At the r2SCAN level, W6Fe7 (space group R-3m) shows a DOS within ~0.4 eV of EF of 0.844 states/eV per atom, a spin polarisation of the electronic states near the Fermi level of -2.14 % and a largest atomic spin magnetic moment of 2.686 Bohr magnetons.
At the LDA level, Ta substituting for Zr in YZr2Ga9 (space group P4/mmm) (1 in 4) shows a DOS within ~0.4 eV of EF of 0.394 states/eV per atom.
At the LDA level, Fe-site Ni (Ni_Fe) (site 5 of 5) in rhombohedral intermetallic Mn2Fe5Co (space group R3m) (dopant: Ni, 20%) shows a DOS within ~0.4 eV of EF of 1.592 states/eV per atom.
According to WC, a neutral Ti vacancy (next to 4 Co, 4 Ru and 6 Ti) in Ti3MoRuCo (space group P4mm) (24-atom cell) has a DOS within ~0.4 eV of EF of 0.907 states/eV per atom, a spin polarisation of the electronic states near the Fermi level of -1.28 %, a total magnetization of the cell of 0.996 Bohr magnetons and a largest atomic spin magnetic moment of 0.362 Bohr magnetons.
According to PBEsol, a neutral C vacancy defect (Vac_C) in rhombohedral titanium aluminum carbide Ti2AlC (space group R-3m) (28 atoms per supercell) has a DOS within ~0.4 eV of EF of 0.585 states/eV per atom.
At the PBEsol level, La-site Zr (Zr_La) (next to 4 Ag, 6 La and 4 Zn) in tetragonal intermetallic La4AgZn3 (space group P4/mmm) (substituted fraction x = 1/16) shows a DOS within ~0.4 eV of EF of 0.956 states/eV per atom.
At the r2SCAN level, Ga3NPAs (space group Cm) shows a DOS within ~0.4 eV of EF of 0.022 states/eV per atom.
At the r2SCAN level, Se-site P (P_Se) (site 3 of 5) in triclinic titanium selenide Ti3Se5 (space group P-1) (substituted fraction x = 1/20) shows a DOS within ~0.4 eV of EF of 0.572 states/eV per atom.